Calculated properties

formula & method & remark & migration barrier of the Rh vacancy [eV] & migration barrier of the Rh self-interstitial [eV] \\
\hline
volume diffusion of rhodium in its own lattice & r2SCAN & this method missed its lab check & 1.89 & 0.26 \\